Simulation summary

| crystal | system | method | remark | result |
|---|---|---|---|---|
| the aqueous cleavage of the Si-Ge bond of SiH(GeH3)(OH)-GeH3 (a cluster model of SiGe) by OH⁻ with N(CH3)4⁺ | 3 further explicit waters, etchant at 1 mol/L, its parts already together, associative path | ωB97M-V/SMD//B3LYP-D4 | this method missed its lab check; the change with temperature is unreliable; ωB97M-V's barriers for Ge and SiGe are far above those from measured etch rates | largest free energy barrier at 80 °C measured from the reactants or any preceding minimum 61.4 kJ mol⁻¹; log10(k_Eyring/s⁻¹) per bond at 80 °C with 1 mol/L pre-associated etchant 3.8 |
| scission by HF(aq) with H3PO4(aq) of the Si–N bond in the Si(NH2)F2-N(SiH3)2 cluster model of SiN_x | extra explicit H2O: 3, etchant: 1 mol/L, preassociated, mechanism: associative | ωB97M-V/SMD//B3LYP-D4 | this method missed its lab check; the change with temperature is unreliable; another of the molecules may react from a side branch more easily; rough, as its top isn't a saddle; ωB97M-V's Si-N barriers are far below those from measured etch rates | largest free energy barrier at 80 °C measured from the reactants or any preceding minimum 38.1 kJ mol⁻¹; log10(k_Eyring/s⁻¹) per bond at 80 °C with 1 mol/L pre-associated etchant 7.2; largest free energy barrier at 160 °C measured from the reactants or any preceding minimum 53.7 kJ mol⁻¹; log10(k_Eyring/s⁻¹) per bond at 160 °C with 1 mol/L pre-associated etchant 6.5 |